Computed values

| compound | space group | method | E_f [eV atom⁻¹] |
|---|---|---|---|
| In2GaAl2N5 | I-4m2 | LDA | -0.89 |